DFT results

- Ru(0001) (clean) vs. a-SiO₂ (4.1 OH nm⁻²), initial uptake of (1,3-cyclohexadiene)(p-cymene)ruthenium after the inhibitor acetylacetone (enol) (100 Pa; a layer with a one-molecule gap in each cell wherever it stays), precursor partial pressure 10 Pa: transition-state theory on r2SCAN+rVV10 (no better than guessing on published processes) (remark: this method missed its lab check on sticking probabilities; first steps on ideal surfaces, not a film's selectivity; one patch of a glass that a learned potential made; the limits are for a further step that takes 1 s or no time; the slab has a lower form; this approach missed its lab check on selectivity; uptake on Ru(0001) is rough; uptake on SiO2 may be too low) lower limit of log10 of the uptake-rate ratio Ru(0001)/SiO₂ at 150 °C -0.5, lower limit of log10 of the uptake-rate ratio Ru(0001)/SiO₂ at 250 °C -0.4, lower limit of log10 of the uptake-rate ratio Ru(0001)/SiO₂ at 350 °C -0.3, upper limit of log10(R_Ru(0001)/R_SiO₂) for uptake at 150 °C 5.3, upper limit of log10(R_Ru(0001)/R_SiO₂) for uptake at 250 °C 6.9, upper limit of log10(R_Ru(0001)/R_SiO₂) for uptake at 350 °C 8.0